DFT results

SrCuGa3 in #107 was studied in r2SCAN, where its interband ε2 (3 eV) equals 12 and its interband ε2 (5 eV) equals 5.3.